We ran PBEsol on rescaled r2SCAN geometries on F migration by the interstitial mechanism in VSi2 in P6222 (remark: not checked against measurements; reaching this path from the most stable site may cost more) and found that its diffusion barrier along [001] without ZPE correction is 0.45 eV and its ZPE-corrected migration barrier in the [001] direction (ZPE from r2SCAN) is 0.43 eV.

We ran PBEsol on rescaled r2SCAN geometries on diffusion of interstitial helium in tetragonal Ti₂N in P4₂/mnm, #136 (remark: not checked against measurements; in at least one functional the barrier is too small to resolve) and found that its diffusion barrier along [001] without ZPE correction is 0.04 eV and its ZPE-corrected migration barrier in the [001] direction (ZPE from r2SCAN) is 0.03 eV.

We ran r2SCAN+rVV10 on rescaled r2SCAN geometries on diffusion of interstitial hydrogen in hexagonal NbSi₂ in P6₂22, #180 (remark: not checked against measurements) and found that its diffusion barrier along [001] without ZPE correction is 0.45 eV and its ZPE-corrected migration barrier in the [001] direction (ZPE from r2SCAN) is 0.44 eV.